DFT-r2SCAN gives Os diffusion via vacancies in HfB<sub>2</sub> (P6/mmm) (on the Hf sublattice, in a pair with one Hf vacancy) a Bader charge of Os (in the lowest state) of 0.17 e, a magnetic moment of Os (in the lowest state) of 0 μB, a relaxation volume (in the lowest state) of -8.3 Å³, a shortest Os-B distance (in the lowest state) of 2.41 Å and a shortest Os-Hf distance (in the lowest state) of 3.06 Å.

DFT-r2SCAN predicts that Os diffusion via vacancies in WC (P-6m2) (on the W sublattice, in a pair with one W vacancy) has a Bader charge of Os (at the transition state) of 0.64 e, a magnetic moment of Os (at the transition state) of 0 μB, a relaxation volume (at the transition state) of -0.9 Å³ and a shortest Os-C distance (at the transition state) of 2.13 Å.